DFT results

Compound  Symmetry  Theory  Remark  Excess enthalpy over a mechanical mixture of R-3m BaSnF$_{6}$ and R-3m SrSnF$_{6}$ [meV per atom]
BaSrSn2F12  R-3m  MS2  doubtful: it includes the strain energy of another functional's geometry  -0.106